Calculated properties

* aqueous-phase scission of the Si-O linkage by H2F3⁻ in the Si(CH3)2(OH)-OSi(OH)3 cluster representing an organosilicate low-κ dielectric, 3 additional explicit H₂O, etchant at 1 mol L⁻¹, associative reaction path: ωB97M-V/SMD//B3LYP-D4 (remark: this method missed its lab check) complexation free energy at 25 °C (reactant complex minus separated reactants) -2.5 kJ/mol, free energy of TS1 (Si–F formation with H transfer) relative to the isolated reactants at 25 °C 62.6 kJ/mol, Gibbs free energy of the intermediate (adduct) relative to the separated reactants at 25 °C 58.3 kJ/mol, Gibbs energy of the Si–O cleavage transition state (TS2) at 25 °C measured from the reactants at infinite separation 60.7 kJ/mol, ΔG_PC relative to isolated reactants (T = 25 °C) -5.0 kJ/mol
* CH3CH(CH3)OH* → CH3CH(CH2)OH* + H* step on iridium(111) carrying 2.5 preadsorbed N,N'-dimethylacetamidinate (Me-amd) ligands per nm², 1.61 nm² cell, Me-amd: N,N'-dimethylacetamidinate: harmonic transition-state theory on r2SCAN+rVV10//rev-vdW-DF2 (remark: the same calculation in rev-vdW-DF2 missed its lab check on clean surfaces' barriers; any barrier to entering the layer is left out; may be too fast, as any rise to the separated fragments isn't counted) log10(reaction probability per collision from the gas) at 300 °C, site blocking by the layer ignored -4.4
* Br-covered Rh(111) at a coverage of 12.1 Br atoms/nm², starting from the clean surface, 0.75 nm² supercell: RPBE//r2SCAN+rVV10 (remark: a rebuilt layer, which a real surface needn't reach; r2SCAN+rVV10 missed its lab check on level shifts; r2SCAN+rVV10's magnetism here may be an artefact) work function (WF) 6.27 eV, work function change relative to the unmodified surface 1.28 eV
* bare RuAl(110), ordered monolayer of the thiol C6HF5S (R-SH → RS* + ½ H2, R = pentafluorophenyl), 2.66 molecules per nm², 1 per cell: optB88-vdW on rev-vdW-DF2 geometries (remark: not checked against measurements; r2SCAN+rVV10's magnetism here may be an artefact; noisy by about 0.05 eV) work function Φ of the uncoated substrate 4.91 eV
* gaseous SnCl2Br2, name: dibromodichlorotin: binary-encounter-Bethe (BEB) theory on Hartree-Fock orbitals with an ωB97M-V threshold (remark: this method missed its lab check) total electron ionization (EI) cross-section maximum 16.3 Å²
* NiAl [No. 221], random distribution of Ti on the Al sublattice, 24% of Al sites, equivalent to 11.8 per 100 total lattice sites, no thermal vibrations, isotropic average: PBEsol + Kubo-Greenwood ρ_0 73.8 micro-ohm cm, residual resistivity per unit defect concentration 6.3 μΩ cm per % of sites
* surface-fluorinated α-Al2O3(0001), 10.2 F nm⁻², reaction Al(Me2amd)* + F* + H(Me2amd)(g) → Al(Me2amd)2* + HF(g) (Me2amd = N,N'-dimethylacetamidinate) at a top Al atom (originally bonded to 3 F and 3 O), reconstructed surface, 1.37 nm² cell: rev-vdW-DF2//r2SCAN+rVV10 (remark: not checked against measurements; the surface has many rebuilt forms, and lower ones may exist) ΔE_rxn for the ligand-uptake step 0.08 eV
* the aqueous cleavage of the Si-O bond of Si(CH3)(OH)2-OH (a cluster model of a low-k organosilicate) by water (helped by H3PO4), 3 further explicit waters, etchant at 1 mol/L, associative path: LC-ωPBE-D3(BJ)/SMD//B3LYP-D4 (remark: this method missed its lab check) Gibbs free energy barrier at 25 °C (largest rise from the reactants or any preceding minimum) 81.3 kJ/mol, log10 k (Eyring, per bond, k in s⁻¹, 25 °C, 1 M etchant) -1.4
* clean (100) surface of copper, surface Cu atom (bonded to H and 8 Cu; level with the adsorbate-free surface's top heavy atom; one of 4 alike) beside adsorbed atomic H, coverage 0.99 × 10¹⁴ cm⁻²: r2SCAN+rVV10 Cu-H bond distance 1.86 Å, length of the shortest copper–copper bond 2.48 Å, largest bonded Cu–Cu distance 2.53 Å
* slab model of the orthorhombic Pca21 ZrO2 (010) surface (free-standing, 6 cation layers), polar axis c, 2×1 cell, bare, doped with 2 N for O and 1 O vacancy per 54 Å² cell, dopants in the second cation layer: one-shot HSE06 on r2SCAN+rVV10 orbitals and geometries (remark: the same calculation in r2SCAN+rVV10 missed its lab check; the doped film is only metastable; includes a rearrangement of a face with the dopants in the middle) segregation energy relative to the middle of the film (negative if favorable) -0.023 eV per N
* N-on-O substitutional defect near the amorphous SiO2/amorphous InGaZnO4 heterointerface, interface 1, depth 1.3 Å into a-InGaZnO4, CN(Ga) = 1, CN(In) = 2: r²SCAN (remark: one site in one model; the glass itself may hold the carrier; the same calculation in HSE06 missed its lab check) thermodynamic transition level ε(0/-1) relative to the valence band maximum of amorphous InGaZnO4 1.31 eV
* β-Ga2O3, complex formed by interstitial Li and Zn substituting for Ga, charge +1, spin 1/2, on the Ga site with 4 O at a mean 1.84 Å, about C1 symmetry, nucleus: Ga with 4 O at 1.81 to 1.90 Å, 1.9 Å from the atom with the most spin: DD-PBE0 on HSE06 geometries ⁶⁹Ga quadrupole coupling constant 30.3 MHz, ∫(ρ↑ − ρ↓) dV over the atom's Voronoi cell -0.004 electrons
* SiO2(101) (α-cristobalite, OSiMe3: 2.4 nm⁻², OH: 2.4 nm⁻²), C atom (in a molecule with no bond to the surface; bonded to 3 H and C; one of 4 alike) of intact adsorbed Si(OEt)4, coverage 0.61 × 10¹⁴ cm⁻²: r2SCAN on r2SCAN+rVV10 geometries (remark: one of several forms of this termination) net Bader charge of the carbon atom in the ground state 0.00 e, Bader charge on C in the core-hole state, including the charge of the hole -1.13 e, adsorbate Bader electron gain in the core-hole state (overstates charge transfer) 0.06, range (max − min) of C 1s shifts over like atoms in the initial-state approximation 0.39 eV
* diffusion of the Si vacancy along the coincidence interface of Si-terminated CoSi2(111) with N-terminated wurtzite AlN(000-1), matched at 9:13 surface cells, rotated by 13.9°, AlN strained by 0.7% and 0.7%: GGA-PBEsol (remark: the same calculation in r2SCAN missed its lab check; an idealized interface) migration activation energy E_a,m parallel to [-101] 1.73 eV, migration activation energy E_a,m parallel to [1-21] 1.73 eV, lowest-direction migration energy relative to bulk 0.00 eV, migration barrier in the easiest direction minus the bulk's, plus the segregation energy -1.76 eV
* surfaceward diffusion of C at RhSi(011) with the MnP structure (Si termination), cell axes b < a < c, 1.3 C per nm², starting at the favoured site 2.15–4.3 Å deep and ending at the favoured site ≤ 2.15 Å deep: BEEF-vdW on rescaled rev-vdW-DF2 geometries (remark: not checked against measurements; a whole plane shifted sideways, so it may depend on the slab's size) overall activation energy (no ZPE) 0.93 eV
* cubic GaAs, complex formed by B substituting for Ga and an As-on-Ga antisite defect, charge +1, spin 1/2, about Cs symmetry, nucleus: Ga with 4 As at 2.45 to 2.49 Å, 5.72 Å from the atom with the most spin: HSE ∫(ρ↑ − ρ↓) dV over the atom's Voronoi cell 0.022 electrons, PAW-sphere s spin population of the atom 0.007 electrons, p contribution to the site's PAW-sphere spin magnetisation 0.012 electrons